Simulation summary

| compound | symmetry | system | method | remark | result |
|---|---|---|---|---|---|
| Li4ZrTiSi2O10 | P4mm | - | DFT-PBEsol | - | lattice constant a 6.590 Å; lattice constant c 4.352 Å; density 3.365 g/cm³; mean distance to the nearest neighbour 1.770 Å; shortest distance from Ti to its first shell of neighbours 1.704 Å; longest distance from Ti to its first shell of neighbours 1.704 Å |
| ScNbGe4 | I422 | - | DFT-PBEsol | - | energy of formation -0.2 eV/atom |
| CdZn2SnSe2Te2 | Cmm2 | - | SevenNet-0+D3(BJ) (machine-learned potential) | doubtful: it relaxed to a cell whose proportions differ from the given one's by over 8% | volume 29 Å³/atom |
| La2GaInO6 | P4/mmm | - | DFT-PBE | - | energy of formation -2.5 eV/atom |
| Sr3ScNbO7 | I4mm | lattice fixed to that of Sr3GaNbO7 | DFT-PBEsol | - | mean distance to the nearest neighbour 2.084 Å; mean distance from the Sc site to its 5 nearest neighbours 1.987 Å |
| CrFePtAu | Pmm2 | - | DFT-PBEsol | - | density 14.66 g/cm³; mean distance to the nearest neighbour 2.602 Å; lattice constant a 2.742 Å; lattice constant b 3.809 Å; lattice constant c 5.422 Å; mean distance from the Au site to its 12 nearest neighbours 2.746 Å |
| Pb2ZnSeTe2 | P3m1 | pressure: 3 GPa | r²SCAN+D3(BJ) | - | calculated band gap 0.0 eV |
| CoNi3SiGe3 | Pm | - | WC | - | density of states within about 0.2 eV of the Fermi level 0.301 states/eV per atom |